Formula, Space group, Theory, vt (polycrystal) [km s⁻¹], Elastic-constant Debye temperature TD [K]
rhombohedral Zn2HfSnO6, R3, GGA-PBEsol, 2.405, 358.6